Computed values

Formula	Symmetry	System	Theory	Remark	Result
VCrP2Se8	No. 5	2D slab, 1 layer	r²SCAN+rVV10	-	maximum local spin moment 2.884 μB
InGaSbAs	No. 160	(11-20) slab, 4.3 Å film	vdW-DF2	doubtful: it includes the strain energy of another functional's geometry	surface energy σ 0.3 J m⁻²